Within DD-r2SCAN, the silver–hydrogen complex (Ag_{Si}–H_{i}) in diamond cubic silicon (net spin 1 μB at charge -1 and 0 μB at charge -2) (remark: this level is far from its measurements; such values missed their lab check) is found to have an emission width at 0 K (hole capture at charge -2) of 0.11 eV.

Within DD-r2SCAN, a tantalum interstitial defect in monoclinic hafnium oxide (net spin 0 μB at charge +3 and 1 μB at charge +2) (remark: the spin is unsure; a lower electronic state was found; such values missed their lab check) is found to have an emission width at 0 K (electron capture at charge +3) of 0.48 eV.

A platinum atom occupying a gallium lattice site in alpha-gallium nitride (net spin 1 μB at charge +2 and 2 μB at charge +1) was studied in DD-r2SCAN (remark: such values missed their lab check), where its emission width at 0 K (electron capture at charge +2) equals 0.36 eV.

A nitrogen atom occupying a silicon lattice site in zinc blende GeSi (an ordered alloy, net spin 0 μB at charge +1 and 1 μB at charge 0) was studied in DD-r2SCAN (remark: such values missed their lab check), where its emission width at 0 K (electron capture at charge +1) equals 0.08 eV and its emission width at 0 K (hole capture at charge 0) equals 0.08 eV.

Within HISS, a titanium atom occupying a gallium lattice site in zinc blende gallium arsenide in #216 (net spin 0 μB at charge +1 and 1 μB at charge 0) (remark: such values missed their lab check) is found to have an emission width at 0 K (electron capture at charge +1) of 0.15 eV.

A carbon interstitial defect in β-silicon nitride in #176 (net spin 2 μB at charge 0 and 1 μB at charge -1) was studied in HISS (remark: such values missed their lab check), where its emission width at 0 K (electron capture at charge 0) equals 0.48 eV and its emission width at 0 K (hole capture at charge -1) equals 0.60 eV.

Within HISS, interstitial Ta in 4H-SiC in P63mc (net spin 0 μB at charge +3 and 1 μB at charge +2) (remark: such values missed their lab check) is found to have an emission width at 0 K (electron capture at charge +3) of 0.36 eV and an emission width at 0 K (hole capture at charge +2) of 0.33 eV.

Within r2SCAN, a cobalt atom occupying a zirconium lattice site in monoclinic zirconia in #14 (net spin 4 μB at charge -1 and 3 μB at charge -2) (remark: the host also self-traps holes; such values missed their lab check) is found to have an emission width at 0 K (hole capture at charge -2) of 0.48 eV.

Hg on Ge's site in diamond-cubic Ge in Fd-3m (net spin 2 μB at charge 0 and 1 μB at charge -1) was studied in HISS (remark: the spin is unsure; such values missed their lab check), where its emission width at 0 K (electron capture at charge 0) equals 0.07 eV.

Within HISS, an arsenic atom occupying an oxygen lattice site in monoclinic gallium oxide (on the O site with 3 Ga neighbours at a mean 1.91 Å, net spin 1 μB at charge 0 and 0 μB at charge -1) (remark: one charge is never the lowest (negative U); the host also self-traps holes; such values missed their lab check) is found to have an emission width at 0 K (hole capture at charge -1) of 0.49 eV.

A vacancy of O next to a vacancy of O in wurtzite ZnO in P63mc (net spin 1 μB at charge +3 and 0 μB at charge +2) was studied in HSE06 (remark: one charge is never the lowest (negative U); the pair isn't bound at some charges; such values missed their lab check), where its emission width at 0 K (electron capture at charge +3) equals 0.36 eV.

Within DD-r2SCAN, a manganese atom occupying a lanthanum lattice site in A-lanthanum oxide (net spin 2 μB at charge +2 and 3 μB at charge +1) (remark: one charge is never the lowest (negative U); such values missed their lab check) is found to have an emission width at 0 K (electron capture at charge +2) of 0.59 eV.